Task: estimate the PBEsol result for anatase-type tin(IV) oxide (-4.5% (100) biaxial strain).
Answer: ε_s 10.0
In the lab, unstrained SnO2 (cassiterite, P42/mnm) shows a static permittivity of 14 (natural mineral, dielectric-liquid separation method).

Q: What does PBE give for SnGe2Se3 (No. 8) (-0.8% (001) biaxial strain)?
A: The strain energy E_s is 0.711 meV atom⁻¹ and the mean in-plane stress (negative in compression) is -0.409 GPa.